[HSE06 on r²SCAN geometries] amorphous Ga-Zn-O with Ga:Zn = 1:1, O atom (bonded to 1 Ga and 3 Zn; 3.74 Å from the defect) at interstitial H (charge -1; as a hydroxyl; nearest metals Zn at 2.4 Å, Zn at 2.5 Å, Ga at 2.6 Å, Ga at 2.7 Å and Zn at 2.7 Å) (remark: such values missed their lab check; a learned potential made the glass; metals trap two of the electrons; includes a lasting rearrangement of the glass; the sign means little, as η is near 1): C_Q (e²qQ/h) of ¹⁷O = 2.60 MHz
[HSE06+D3(BJ)] S vacancy with added Cl near the interface of amorphous HfO2 on monolayer WS2, at a depth of 1.5 Å in single-layer WS2 from interface 1 (remark: one site in one model; this method missed its lab check): a_iso (183W, atom with the most spin, q = 0) = -29.2 MHz
[r²SCAN] amorphous In-Ga-O with In:Ga = 3:1, O atom (bonded to 4 In; 3.44 Å from the defect) at an O vacancy (charge 0; the missing O was bonded to 4 In; nearest metals In at 1.7 Å, In at 2.3 Å, In at 2.6 Å, In at 2.7 Å and Ga at 2.9 Å) (remark: such values missed their lab check; a learned potential made the glass; it may ionize in a larger cell): C_Q (e²qQ/h) of ¹⁷O = -2.95 MHz, electric-field-gradient (EFG) asymmetry η = 0.79
[PBEsol on HSE06 geometries] monoclinic HfO2, scandium atom occupying a hafnium lattice site paired with a copper interstitial defect, charge -1, spin 1/2, about C1 symmetry, nucleus: Sc with 7 O at 2.11 to 2.31 Å and 1 Cu at 2.58 Å, part of the defect, 2.58 Å from the atom with the most spin (remark: this charge is never the stable one): Voronoi spin population of the atom = 0.009 electrons
[r²SCAN] amorphous In-Ga oxide (In:Ga = 1:1), O atom (bonded to 1 In and 2 Ga; 2.64 Å from the defect) at an O vacancy with one H 2.6 Å away (charge -1; as H on metal; the missing O was bonded to 2 In and 1 Ga; the metals nearest to the vacant site are Ga at 1.6 Å, In at 1.9 Å, In at 2.0 Å, Ga at 3.6 Å and In at 3.7 Å) (remark: not checked against measurements; a learned potential made the glass; metals trap two of the electrons, and in HSE06 such forms are almost never as stable as charge +1; without the cell's charged background, about 0.2 eV higher per unit of positive charge; with the core hole its sign may differ): O 1s BE shift (initial state only) vs. mean O BE of the defect-free film = -0.29 eV, O 1s binding energy shift in the initial-state approximation, relative to the same atom without the defect = -0.18 eV
[PBEsol on HSE06 geometries] InGaZnO4 (indium gallium zinc oxide) in #10, vacant oxygen site, Ga and Zn ordered in rows, charge +1, spin 1/2, on the O site with 3 In and 1 Zn at a mean 2.12 Å, about Cs symmetry, nucleus: In with 6 O at 2.15 to 2.21 Å, 5.81 Å from the atom with the most spin (remark: this charge is never the stable one; the isotropic part lacks core polarization): isotropic part of the ¹¹⁵In hyperfine interaction = 80.7 MHz, ¹¹⁵In anisotropic HF coupling A_aniso (A∥ = A_iso + 2A_aniso) = 0.40 MHz
[DD-PBE0 on HSE06 geometries] Si, gold on a lattice site paired with gallium on a lattice site, charge 0, spin 1, about C3v symmetry, nucleus: Si with 3 Si at 2.34 to 2.36 Å and 1 Au at 2.42 Å, 2.42 Å from the atom with the most spin, mean of 3 alike (remark: the ground state is unsure): Voronoi spin population of the atom = 0.231 electrons
[binary-encounter-Bethe (BEB) theory on G0W0 levels//ωB97X-D3(BJ)] gaseous MnCp(C2Me2)(CO), name: (2-butyne)(carbonyl)(cyclopentadienyl)manganese (remark: not checked against measurements; a ground state's spin is unsure): electron-impact ionisation rate coefficient for Maxwellian electrons at kT = 2 eV = 1.5e-15 m³/s, electron-impact ionisation rate coefficient for Maxwellian electrons at kT = 3 eV = 8.6e-15 m³/s, electron-impact ionisation rate coefficient for Maxwellian electrons at kT = 5 eV = 4.6e-14 m³/s, electron-impact ionisation rate coefficient for Maxwellian electrons at kT = 10 eV = 2.1e-13 m³/s
[r²SCAN] near-interface Ga vacancy, SiO2 on the polar faces of Al0.25Ga0.75N, 5.8 Å into the Al0.25Ga0.75N from interface 1, the metal face, (0001), of Al0.25Ga0.75N against SiO2, at a site bonded to 4 N, Fermi level at the VBM of Al0.25Ga0.75N, against α-Ga (remark: one site in one model; the defect moves or rebonds away from this site; not converged with the cell's size; an unsure charge correction; not checked against measurements): E^f (q = +4) = 6.91 eV
[DD-PBE0 on HSE06 geometries] hexagonal BN, magnesium atom occupying a boron lattice site paired with an oxygen atom occupying a nitrogen lattice site, at the measured lattice, charge -1, spin 1/2, about Cs symmetry, nucleus: N with 3 B at 1.44 to 1.51 Å and 1 Mg at 2.29 Å, 1.51 Å from the atom with the most spin: ¹⁴N isotropic hyperfine coupling constant = 19.1 MHz, nitrogen-14 anisotropic hyperfine parameter (A∥ − a)/2 = 2.06 MHz, Voronoi spin population of the atom = 0.047 electrons
[RPBE + harmonic transition-state theory on rescaled r²SCAN geometries and vibrations] Ni2Al3 intermetallic in #164, fluorine interstitial migration, along [001], the slowest diffusion direction (remark: not checked against measurements; the barrier within one plane is at rougher settings; one saddle of the network is mostly a move of host atoms, with an assumed prefactor; one hop wasn't confirmed by a DFT saddle, so a barrier may be higher; reaching this path from the most stable site may cost more): log₁₀ D (D in m²/s) at 100 °C = -47.1, log₁₀ D (D in m²/s) at 400 °C = -28.6, log₁₀ D (D in m²/s) at 800 °C = -20.1, apparent activation energy of the diffusion coefficient at 400 °C = 3.06 eV, base-10 logarithm of the Arrhenius prefactor for diffusion in m²/s at 400 °C = -5.7
[RPBE] Si diffusion along the Σ13 (431)[-111] symmetric tilt grain boundary in bcc Mo (remark: the same calculation in r2SCAN missed its lab check): Em(Si_Mo–V_Mo) along [-111] = 1.00 eV, Em(Si_Mo–V_Mo) along [2-57] = 1.39 eV, activation energy for migration of the Si interstitial or interstitialcy along [-111] = 0.70 eV, activation energy for migration of the Si interstitial or interstitialcy along [2-57] = 2.49 eV
[LAK on r²SCAN geometries] amorphous In-Ga-Zn-O (In:Ga:Zn = 2:1:2), nearest metal to an H on metal at interstitial H (charge -1) (remark: such values missed their lab check, which had only other elements; a learned potential made the glass; some sites aren't minima in HSE06; some sites include a lasting rearrangement of the glass; most sites probably have a lower form): mean absolute nuclear quadrupole coupling constant C_Q of indium-115 across 7 sites where that atom is indium = 212 MHz, ¹¹⁵In nuclear quadrupole coupling constant C_Q (absolute value, minimum over 7 indium sites) = 118 MHz, maximum magnitude of the ¹¹⁵In quadrupolar coupling constant C_Q over 7 In sites = 334 MHz, spread (1 s.d.) in the absolute value of the nuclear quadrupole coupling constant C_Q of ¹¹⁵In among 7 sites where the atom is indium = 73 MHz, ⟨abs(C_Q)⟩ of ¹¹⁵In over 3 sites bonded to 4 O and 1 H = 224 MHz, ⟨abs(C_Q)⟩ of ¹¹⁵In over 3 sites bonded to 5 O and 1 H = 219 MHz
[ωB97M-V//ωB97X-D3(BJ)] pre-reaction complex of the gas-phase protolysis AlH(CH3)2 + CH3C(O)OH → Al(CH3C(O)O)(CH3)2 + H2, multiplicity: singlet (remark: not checked against measurements): enthalpy minus the summed enthalpies of the isolated reactants, all at 298 K = -112.4 kJ/mol
[DD-PBE0 on HSE06 geometries] GaN (gallium nitride), manganese atom occupying a gallium lattice site paired with a sulfur atom occupying a nitrogen lattice site, charge +1, spin 2, about Cs symmetry, nucleus: Ga with 4 N at 1.94 to 1.98 Å, 3.13 Å from the atom with the most spin, mean of 2 alike (remark: the sign means little, as η is near 1): e²qQ/h for ⁶⁹Ga = 8.16 MHz
[rev-vdW-DF2] Rh(111) with no preadsorbed species, band of the rock of CH3 bonded to Al (mixed with the Al-C stretch of CH3 bonded to Al; 2 modes per cell) at the reacting site before the step Cl* + AlMe2* → AlMe2Cl (earlier: AlMe2Cl monomer dissociates at its bond to Cl), cell area 1.0 nm² (remark: not checked against measurements): surface-normal component of the infrared intensity per cell = 9.7 km/mol
[rev-vdW-DF2] uncovered (110) surface of SnO2 with the rutile structure, ordered monolayer of the alcohol C12H26O (R-OH → RO* + H*, R = dodecyl, H* on a surface anion), molecules packed at 3.11 per nm², 2 to a cell (remark: this kind of calculation missed its lab check; sensitive to the slab's thickness; such tilts were far too large): average cant angle of the tails, measured from the surface normal = 58 deg
[PBE0-D3(BJ)/SMD//B3LYP-D4 with 12 explicit outer waters] the aqueous equilibrium [Cu(NO3)2(H2O)2]⁻ + NO3⁻ ⇌ [Cu(NO3)3(H2O)]²⁻ + H2O, ligand, in any protonation state: nitrate (remark: the same calculation in ωB97M-V/SMD missed its lab check; the method's mean absolute error on like measurements is 3.3 log units): log10 of the association constant at 25 °C = -0.4
[ωB97X-D3(BJ)] exchange reaction TaH(CH3O)4(g) + SiH4(g) → TaH2(CH3O)3(g) + SiH3OCH3(g): Ta–O bond distance (reacting bond, first reactant) = 1.91 Å, Mayer bond order of the reacting Ta-O bond in the first reactant = 1.06, net charge on the Ta atom in reactant 1 by Hirshfeld partitioning = 0.78 e, r(Si-H) for the reacting bond of reactant 2 = 1.48 Å, Si-H Mayer BO (reacting bond, reactant 2) = 0.96, q_Hirshfeld(Si) in reactant 2 = 0.29 e
[r²SCAN molecular dynamics] Si3N4, Si recoil, β-Si3N4-type, 4 N neighbours, 182-atom cell, 0 K, knock-on launched along four-index [-0.54 0.06 0.49 -1], 34° off the nearest bond, miss distance 0.3 Å to the Si atom 3.0 Å ahead, single run at 97.2 eV recoil energy: potential energy increase ΔU with respect to the ideal lattice after 36.7 fs = 58.79 eV, potential energy increase ΔU with respect to the ideal lattice after 55.52 fs = 70.54 eV, potential energy increase ΔU with respect to the ideal lattice after 82.2 fs = 65.48 eV, potential energy increase ΔU with respect to the ideal lattice after 123.4 fs = 55.44 eV, potential energy increase ΔU with respect to the ideal lattice after 184.29 fs = 48.58 eV, potential energy increase ΔU with respect to the ideal lattice after 275.06 fs = 41.43 eV
[TASK on r²SCAN+rVV10 geometries] a shorted capacitor of polar (Pca21) Hf0.5Zr0.5O2 (001) between Mo(110) electrodes, 8 cation planes thick, ordered alloy, bcc Mo strained to fit the film, abrupt single-domain model, polarization counted from cubic fluorite, with 1 O added for each outermost cation at its top interface, polarized toward the top interface (remark: not checked against measurements): internal electric field along the film normal (positive along the polarization) = 0.1 MV/cm
[ωB97X-D3(BJ)] exchange reaction MoOCl3(g) + Zn(C2H5)2(g) → MoO(C2H5)Cl2(g) + Zn(C2H5)Cl(g): S(products) − S(reactants) at 298 K and 1 bar = -9.6 J/(mol K), zero-point vibrational energy contribution to the heat of reaction = 2.3 kJ/mol
[r²SCAN+rVV10 with HSE06 band edges] rock salt PbS, sodium atom occupying a lead lattice site, at the chemical-potential limit giving the lowest formation energy, Δμ(Na) = -1.79 eV, Δμ(Pb) = -1.11 eV (elemental references) (remark: not checked against measurements): ΔEf(q = -1) with the Fermi energy at the VBM = -0.20 eV, defect formation energy E^f for a mid-gap Fermi level = -0.60 eV
[transition-state theory on r²SCAN+rVV10] single Nb adatom at a close-packed step on the Ag(100) surface (remark: this method missed its lab check on barriers; the adatom is metastable, as it's lower once it enters or rearranges the surface): terrace hopping rate per path at 25 °C = 200 s⁻¹, terrace hopping rate per path at 100 °C = 22000 s⁻¹, terrace hopping rate per path at 250 °C = 4.7e+06 s⁻¹, terrace hopping rate per path at 400 °C = 9.1e+07 s⁻¹
[r²SCAN+rVV10] amorphous SiOₓ with x = 1.75 (modelled as Si40O70), reaction Si-Si + HBr → Si-Br + H-Si of one molecule with one Si-Si bond, at one 2.32 Å bond picked for a low transition state, with the attacked Si bonded to 3 O and 1 Si, and the leaving Si to 3 O and 1 Si at angles of 104°, 114° and 115° to the bond (remark: barely checked against measurements; the glass is a bond-switching model; other bonds change too; probably about 0.2 eV too low, to judge by coupled cluster on molecules): transition state energy ETS (referenced to the free gas and pristine glass) = 0.76 eV, Ea (from the molecule's lowest state next to the bond) = 1.18 eV
[HSE] quartz (SiO2) in #154, zirconium atom occupying a silicon lattice site paired with a native oxygen interstitial, +1 charge state, S = 1/2, symmetry close to C1: total spin population on the O atoms = 1.00 electrons, total spin population on the Si atoms = 0.01 electrons, total spin population on the Zr atoms = 0.00 electrons
[PBE0-D3(BJ) on r²SCAN+rVV10 geometries] a-GeO2, one N2 molecule (remark: not checked against measurements; a learned potential made the glass; in some cells the top is approximate, as no saddle converged): overall permeation barrier along the optimal minimum-energy path (MEP) through the glass, referenced to the isolated gas species (5-cell median) = 0.77 eV, median diffusion barrier over 5 cells (highest point on the lowest-barrier path through the glass, relative to the lowest-energy site) = 1.05 eV
[HSE] cubic Sc2O3 in #206, calcium atom occupying a scandium lattice site, at the 8a Wyckoff position with 6 O nearest neighbours, average distance 2.12 Å: distance between Ca and its nearest neighbor O in the +2 charge state = 2.26 Å, Ca off-site displacement, q = +2 = 0.07 Å, distance between Ca and its nearest neighbor O in the +1 charge state = 2.25 Å, Ca off-site displacement, q = +1 = 0.05 Å, distance between Ca and its nearest neighbor O in the -1 charge state = 2.28 Å, Ca off-site displacement, q = -1 = 0.00 Å
[PBE0-D3(BJ)//ωB97X-D3(BJ)] gaseous Ti(SiMe3)(OMe)3, name: trimethoxo(trimethylsilyl)titanium (remark: not checked against measurements): vertical ionization energy = 7.38 eV, IE_ad (rearranged cation structure) = 5.42 eV, AEA = 0.60 eV, anion vertical detachment energy = 1.43 eV
[TASK] Pd2In intermetallic in #62 (remark: not checked against measurements): specific Sharvin conductance, (111) plane = 0.598 ×10¹⁵ S/m², mean ballistic G/A, averaged over all planes = 0.589 ×10¹⁵ S/m²
[ωB97X-D3(BJ)] insertion reaction CuI + SiF2 → Cu(SiF2I) in the gas phase: ΔS‡ (298 K, 1 bar, singlet path, relative to separated reactants) = -158.3 J/(mol K), zero-point term in the enthalpy of activation for the singlet pathway, referenced to separated reactants = 5.2 kJ/mol
[ωB97M-V/SMD//B3LYP-D4] Si nitride Si-N bond cleavage by OH⁻ (Si(NH2)2(OH)-NHSiH3 cluster, aqueous phase), microsolvated by 4 extra waters, 1 mol/L etchant, associative route (remark: this method missed its lab check): ΔE_elec of the product complex vs. separated reactants = -99.9 kJ/mol